Calculated properties

Within DFT-LDA, LiTiC<sub>2</sub>O<sub>6</sub> in R32, no. 155 (remark: doubtful: it includes the strain energy of another functional's geometry) is found to have a formation energy of -2.12 eV per atom. Within PET-OMAD-S (machine-learned potential), TaAs2 in C2/m is found to have a formation energy of -0.52 eV per atom. Within DFT-LDA, GeS in F-43m, no. 216 is found to have a formation energy of 0.03 eV per atom. In experiments on GeS (orthorhombic, Pnma), the formation enthalpy is -69 kJ/mol, or -0.358 eV/atom. 51R-SiC in R3m was studied in PET-OMAD-S (machine-learned potential), where its formation energy equals -0.27 eV per atom. Measurements on SiC (3C, F-43m) find a formation enthalpy of -62.7 kJ/mol (298 K).